crystal	method	distance to the nearest Os atom (at the step's foot) [Å]	Bader charge (at the step's foot) [e]	magnitude of its Hirshfeld spin moment (at the step's foot) [μB]
single Co adatom at an A step (with a square microfacet) of Os(0001)	r²SCAN+rVV10	2.48	0.31	2.12